Calculated properties

We ran r²SCAN+rVV10 on the etch step (*Si)2(*SiH)Si• + CH3F(g) → (*Si)2(*SiH)SiF + CH3(g) (the dangling bond taking F from CH3F) on H/Si(100)-(2×1) with H-Si-Si-H dimers (supercell cross-section 1.18 nm²) (remark: this method missed its lab check on barriers; semilocal DFT tends to lower or remove radicals' barriers) and found that its E(TS) − E(adsorbed reactants) is 0.80 eV, its TS energy relative to isolated reactants is 0.57 eV, its activation energy of the reverse reaction starting from the adsorbed products is 1.72 eV and its overall energy barrier (largest increase from any state to a subsequent one, including desorption) is 0.80 eV.
When SnO2 in P42/mnm (rutile-type, [001] shear of (010) planes, otherwise stress-free) is calculated with r2SCAN, the Cauchy shear stress τ under 21% shear deformation is 17.1 GPa, the Cauchy shear stress τ under 24.5% shear deformation is 18.8 GPa, the Cauchy shear stress τ under 28% shear deformation is 20.1 GPa, the Cauchy shear stress τ under 31.5% shear deformation is 21.2 GPa, the Cauchy shear stress τ under 35% shear deformation is 22.1 GPa and the Cauchy shear stress τ under 38.5% shear deformation is 22.7 GPa.
When aqueous-phase scission of the Si-N linkage of the cluster Si(NHSiH3)2(OH)-NHSiH3 (model for Si3N4) by HO2⁻, keeping the anion's O-O bond unbroken (3 additional explicit water molecules, 1 M etchant, associative mechanism) is calculated with ωB97M-V/SMD//B3LYP-D4 (remark: this method missed its lab check), the electronic energy of TS3 (Si-N bond cleavage) relative to the separated reactants is -32.9 kJ mol⁻¹ and the electronic energy ΔE of the product complex referenced to the free reactants is -78.1 kJ mol⁻¹.
When the Mg_Hf defect in ferroelectric orthorhombic HfO2 (μ_tot(q = 0) = 0 μB, μ_tot(q = -1) = 1 μB) is calculated with DD-r²SCAN (remark: one charge is never the lowest (negative U); such values missed their lab check), the vertical transition energy for radiative electron capture, initial charge state 0 is 0.50 eV and the vertical photoionization energy for hole emission from charge state 0 is 6.37 eV.
When an ordered monolayer of the alcohol C10H5F17O (R-OH → RO* + H*, R = 1H,1H,2H,2H-perfluorodecyl, H* on a surface anion) on bare hexagonal La2O3(0001) (2.49 molecules per nm², 1 per cell) is calculated with r²SCAN+rVV10 on rev-vdW-DF2 geometries (remark: this kind of calculation missed its lab check; such changes were mostly too negative; includes a rearrangement of the surface), the coating-induced vacuum level shift without band bending is -1.05 eV.
We ran r²SCAN+rVV10 on bixbyite Y2O3(111), initially bare, in which S has replaced 0.5 O nm⁻² (1.94 nm^2 surface supercell) (remark: from a provisional projection) and found that its initial-state average ICOHP of the back bonds to O left unbroken, for surface Y that gains 1 added S neighbours is -3.50 eV and its post-modification mean ICOHP of surviving back bonds to O at surface Y bonded to 1 added S is -3.63 eV.
When gaseous BF3 (name: boron trifluoride) is calculated with binary-encounter-Bethe (BEB) theory on Hartree-Fock orbitals with an ωB97M-V threshold (remark: this method missed its lab check; its ionization threshold is unsure), the maximum total electron ionization cross section σ_max is 4.17 Å².
We ran r²SCAN on HSE06 geometries on the (C_O + Mg_Ga) complex in β-Ga2O3 in C2/m (charge +2, spin 1/2, on the O site with 3 Ga at a mean 1.91 Å and the Ga site with 6 O at a mean 2.00 Å, about C1 symmetry, nucleus: O with 1 C at 1.37 Å and 2 Ga at 1.94 to 2.19 Å, 1.37 Å from the atom with the most spin) (remark: in a test radical the isotropic part was over 25% off the all-electron value) and found that its a_iso(¹⁷O) is -18.5 MHz and its A_dip(¹⁷O) (A∥ = A_iso + 2A_dip) is -14.1 MHz.
When the (Ge_Ga + V_Ga) complex in hexagonal GaN (μ_tot(q = -1) = 1 μB, μ_tot(q = -2) = 0 μB) is calculated with r2SCAN (remark: such barriers missed their lab check, and real ones can be far lower), the height of the crossing point above the initial-state minimum in the configuration coordinate diagram, electron capture at q = -1 is 0.07 eV, the non-radiative electron-capture barrier by Marcus theory, starting from charge state -1 is 0.15 eV and the Marcus barrier for hole capture in charge state -2 is 0.56 eV.
We ran HSE06 ΔSCF on r²SCAN+rVV10 geometries on a C atom (in C2H6N; bonded to 3 H and N; one of 2 alike) of the adsorbed product of the step Zr(NMe2)4 → Zr(NMe2)3* + NMe2* on unpassivated germanium (100) in the p(2×2) tilted-dimer structure (adsorption density 0.78 nm⁻²) (remark: its lab check passed, but had no case like this; the product may have lower forms) and found that its C 1s binding energy (referenced to the vacuum level of the adsorbate-free surface, calibrated to one measured line) is 289.98 eV.
When Re-substituted 2H-MoTe2 (P63/mmc, 3.12% of Mo replaced, N_Re = 4.1×10²⁰ cm⁻³) (no SOC, bulk layered, periodic neutral dopants at the undoped r2SCAN+rVV10 lattice constants, mm2 site) is calculated with LAK on r²SCAN+rVV10 geometries (remark: not checked against measurements; another form is close in energy, and other methods may prefer it), the electron–dopant scattering potential (rms matrix element × cell volume) for states 0.89 Å⁻¹ apart and 0.05 eV from the band edge is 46 eV Å³.
When the Mo_Ge defect in rutile GeO2 (μ_tot(q = 0) = 2 μB, μ_tot(q = -1) = 3 μB) is calculated with HSE06 (remark: such energies were too low in their lab check), the vertical optical ionization energy, electron to the conduction band, initial charge state -1 is 0.94 eV and the photon energy of vertical emission on hole capture at charge -1, if radiative is 2.83 eV.
We ran r²SCAN+rVV10 on a vacuum-separated Hf0.5Zr0.5O2 (001) slab containing 6 cation planes and constructed from the antipolar orthorhombic structure (space group Pbca) (Miller indices for a 10.0 × 5.2 × 5.1 Å cell, alternating Hf and Zr planes, unpassivated, 2 La_Hf + 1 V_O per 53 Å² cell, dopants in the surface cation layer) (remark: not checked against measurements) and found that its solution energy E_sol of La from hexagonal La2O3, with release of monoclinic HfO2 is -0.971 eV per La and its doping-induced shift of the dopant-side vacuum level relative to the far-side vacuum level is -1.40 eV.
We ran DD-r²SCAN on Mg on Si's site next to Si on C's site in 4H-SiC in P63mc (on the quasi-cubic site of C and the quasi-cubic site of Si, net spin 2 μB at charge +2 and 1 μB at charge +1, in a metastable form at charge +1) (remark: one charge is never the lowest (negative U); it has rearranged away from the named sites) and found that its mass-weighted structural difference ΔQ = (Σ mi ΔR_i²)^½ between charge states +2 and +1 is 1.04 amu^½ Å and its peak atomic displacement for the +2/+1 charge-state pair is 0.09 Å.
When the reaction Mg* + F* + Al(CH3)3(g) → Mg(CH3)* + AlF(CH3)2(g) at a top Mg atom (originally bonded to 3 O and 3 F) on fluorinated MgO(111), with 13.1 F per nm² (1.22 nm² cell) is calculated with ωB97M-V//r²SCAN+rVV10 (remark: not checked against measurements), the ligand-uptake reaction energy is 0.97 eV.
When a shorted capacitor of polar (Pca21) Hf0.5Zr0.5O2 (001) on Ti-ended TiN(111) and under Pd(111) (8 cation planes thick, ordered alloy, rock-salt TiN and fcc Pd strained to fit the film, abrupt single-domain model, polarization counted from cubic fluorite, polarized toward the top interface) is calculated with r²SCAN+rVV10 (remark: the same calculation in HSE06 missed its lab check; the top electrode is strained by up to 5.4%), the electron injection barrier at the electrode from which the polarization points away is 1.23 eV, the φBn at the interface where P points from the film into the electrode is 3.41 eV, the hole Schottky barrier height with polarization pointing away from the interface is 3.46 eV and the EF − EV at the interface that the polarisation points towards is 1.28 eV.
We ran r²SCAN+rVV10 on a shorted capacitor of polar (Pca21) ZrO2 (001) between Ti-ended TiN(111) electrodes (8 cation planes thick, rock-salt TiN strained to fit the film, abrupt single-domain model, polarization counted from cubic fluorite, with 1/2 O added and 1/2 H added for each outermost cation at its top interface, polarized away from the top interface) (remark: not checked against measurements) and found that its εzz at the film center (relative to bulk at the same in-plane lattice) is 0.2 % and its bulk ⟨Δz⟩ (mean out-of-plane polar cation–anion offset) is 0.29 Å.
When the etch step (*O)2SiF2 + HF(g) → (*O)SiF3 + *OH (HF breaking the Si-O back bond; once the site has reacted with 1 HF) on α-cristobalite SiO2(101) with 4.9 NH2 per nm² (1.63 nm² cell) is calculated with HSE06-D3(BJ)//r²SCAN+rVV10 (remark: the surface is metastable, as it has a lower form), the calculated pre-reaction bandgap of the thin slab with surface states is 6.10 eV, the highest occupied level of the slab relative to the vacuum level before reaction is -6.87 eV, the pre-reaction lowest unoccupied energy level of the slab with respect to vacuum is -0.76 eV and the calculated electronic gap of the thin slab model with surface-bound products, counting surface states is 6.22 eV.
We ran r²SCAN+rVV10 on a surface Ru atom (bonded to 2 H and 9 Ru; level with the adsorbate-free surface's top heavy atom; one of 3 alike) beside reacted Mo(NtBu)2(NMe2)2 (turned into C12H31MoN4 (with H from the slab, with no bond to the surface)) on Ru(0001), with a full layer of H in fcc hollows (coverage 0.63 per nm²) (remark: other products may be lower) and found that its r(Ru-H) is 1.88 Å, its smallest bonded Ru–Ru distance is 2.60 Å and its upper end of the Ru–Ru bond-length range is 2.73 Å.
When La_i in Si-rich a-SiN:H with 13 at.% H (εF = Eg/2, referenced to the VBM) is calculated with r2SCAN (remark: not checked against measurements; the glass is a bond-switching model), the energetically favored charge state is 1 e.
We ran r²SCAN with HSE06 band edges on Sb on In's site in InAlP2 in P-4m2 and found that its (+2/+1) charge transition level above the VBM is 0.90 eV, its (+2/+1) charge transition level below the CBM is 1.37 eV, its (+1/0) charge transition level above the VBM is 1.34 eV, its donor ionization energy (+1/0) is 0.93 eV, its acceptor ionization energy (0/-1) is 2.15 eV and its (0/-1) charge transition level below the CBM is 0.12 eV.
We ran HSE06 on the Co_Y defect in trigonal YOF and found that its minimum Co–O interatomic distance in charge state +1 is 1.78 Å, its off-center distance of the Co dopant, charge state +1 is 0.66 Å, its minimum Co–O interatomic distance in charge state 0 is 1.84 Å, its off-center distance of the Co dopant, charge state 0 is 0.56 Å, its minimum Co–O interatomic distance in charge state -1 is 2.06 Å and its off-center distance of the Co dopant, charge state -1 is 0.35 Å.
We ran r2SCAN on a Ga atom (neighbours O at 1.82, 1.83, 1.86 and 1.87 Å; nearest metal Ga at 3.16 Å; 3.92 Å from the defect) at an O vacancy holding one H (charge 0; as H on metal; the missing O was bonded to 3 In and 1 Ga; nearest metals Ga at 1.7 Å, In at 2.2 Å, In at 2.7 Å, In at 2.8 Å and Ga at 3.5 Å) in indium gallium oxide (amorphous, 1 In per 1 Ga) (remark: a learned potential made the glass; this form is never the stable one in HSE06) and found that its l = 0 component of the spin population in the atom's PAW augmentation sphere is 0.006 electrons, its p component of the local spin magnetization in the PAW sphere is 0.006 electrons and its d component of the site-projected spin magnetisation (PAW sphere) is 0.001 electrons.
We ran HSE06 (relaxed in HSE06) + transition-state theory with r²SCAN prefactors on oxygen vacancy in amorphous Ga–Zn–O (Ga:Zn = 1:5) (simulation cell of 150 atoms, sample ID 1) (remark: a learned potential made the glass; not checked against measurements) and found that its base-10 logarithm of the defect diffusivity in cm²/s at 100 °C in the +2 charge state is -20.8, its base-10 logarithm of the defect diffusivity in cm²/s at 200 °C in the +2 charge state is -16.7, its base-10 logarithm of the defect diffusivity in cm²/s at 300 °C in the +2 charge state is -14.0 and its base-10 logarithm of the defect diffusivity in cm²/s at 400 °C in the +2 charge state is -12.2.
We ran binary-encounter-Bethe (BEB) theory on Hartree-Fock orbitals with an ωB97M-V threshold on gaseous Mg(OH)(dmap) (name: (1-dimethylamino-2-propoxo)(hydroxo)magnesium) (remark: this method missed its lab check) and found that its maximum total electron ionization cross section σ_max is 20.3 Å².
We ran r²SCAN+rVV10//rev-vdW-DF2 on the reaction Rh(C2H4)2(acac)* → Rh(CH3C(O)CHC(CH2)O)(C2H4)2* + H* on Rh(111) precovered with 15.9 Si per nm² (1.57 nm² cell, acac: acetylacetonate) (remark: this method puts whole depositions too far uphill; the slab's lower magnetic state isn't used) and found that its reaction energy with each species adsorbed separately is -1.85 eV.
When the (La_Zr + Ti_Zr) complex in monoclinic ZrO2 in P21/c (charge -2, spin 1/2, about C1 symmetry, nucleus: Zr with 7 O at 2.06 to 2.23 Å, 3.27 Å from the atom with the most spin) is calculated with r²SCAN on HSE06 geometries (remark: hardly checked against measurements for such a metal; the isotropic part is numerically unsure by about 3 MHz; the isotropic part lacks core polarization; in a test radical the isotropic part was over 25% off the all-electron value), the a_iso(⁹¹Zr) is -2.40 MHz.
We ran harmonic transition-state theory on RPBE//rev-vdW-DF2 on the reaction Ir(acac)(CO)* → Ir(acac)* + CO* on Ir(100) (acac: acetylacetonate) and found that its log10 kf(200 °C) in s⁻¹ is 8.9, its log10 kf(300 °C) in s⁻¹ is 9.6, its log10 kf(400 °C) in s⁻¹ is 10.1 and its base-10 logarithm of the per-site reverse rate constant in s⁻¹ at 300 °C and unit coverages is 8.0.
We ran LAK with a full core hole on r²SCAN geometries on an O atom (neighbours Ga at 1.86 Å (which has 5 O), In at 2.15 Å (6 O), In at 2.15 Å (6 O), In at 2.27 Å (6 O)) in indium gallium oxide (amorphous, 3 In per 1 Ga) (no defects, quench #6, broadening = 1 eV, energy calibrated to expt. ZnO peak) (remark: such values missed their lab check; a learned potential made the glass) and found that its E_onset (O K-edge, σ = 0.25 Mb) is 532.17 eV, its spectral centroid Ec of the oxygen K-edge absorption in the range 528 to 548 eV is 538.88 eV, its E_peak (O K-edge XAS, peak 1 of 3) is 534.2 eV, its energy of the 2nd of 3 peaks in the O K-edge XANES is 540.5 eV and its O K-edge absorption peak energy (3rd of 3 peaks) is 542.5 eV.
When the reaction AlH3(N(CH3)3)* → AlH2(N(CH3)3)* + H* on Al-terminated RuAl(100) precovered with 2.5 (EtCp) per nm² (cell cross-section 1.61 nm^2) is calculated with harmonic transition-state theory on rev-vdW-DF2 (remark: this method missed its lab check on clean surfaces' barriers; the layer rearranges into a higher form than its reference, and a lower one may exist; the search may have missed a lower arrangement of the layer; may be too fast, as any rise to the separated fragments isn't counted), the log10 kf(200 °C) in s⁻¹ is 0.3, the log10 kf(300 °C) in s⁻¹ is 2.7 and the log10 kf(400 °C) in s⁻¹ is 4.3.
When an O atom (neighbours Zn at 2.05 Å (which has 4 O), Zn at 2.06 Å (4 O), In at 2.14 Å (6 O), In at 2.16 Å (6 O)) in In-Ga-Zn oxide (amorphous, 2:1:3 metal atomic ratio) (no defects, quench #4, broadening = 1 eV, energy calibrated to expt. ZnO peak) is calculated with r²SCAN with a full core hole (remark: such values missed their lab check; a learned potential made the glass), the E_onset (O K-edge, σ = 0.25 Mb) is 531.90 eV, the spectral centroid Ec of the oxygen K-edge absorption in the range 528 to 548 eV is 538.29 eV, the E_peak (O K-edge XAS, peak 1 of 3) is 533.8 eV, the energy of the 2nd of 3 peaks in the O K-edge XANES is 537.8 eV and the O K-edge absorption peak energy (3rd of 3 peaks) is 541.3 eV.
When the (N_O + Y_Hf) complex in ordered Hf0.5Zr0.5O2 in Pc (polar orthorhombic phase, Hf and Zr in alternate (001) planes, charge +3, spin 1/2, on the O site with 2 Hf and 1 Zr at a mean 2.11 Å, about C1 symmetry, nucleus: O with 1 N at 1.33 Å, 2 Zr at 2.24 to 2.27 Å and 1 Hf at 2.70 Å, 1.33 Å from the atom with the most spin) is calculated with r²SCAN on HSE06 geometries (remark: in a test radical the isotropic part was over 25% off the all-electron value), the a_iso(¹⁷O) is -31.7 MHz and the A_dip(¹⁷O) (A∥ = A_iso + 2A_dip) is -37.5 MHz.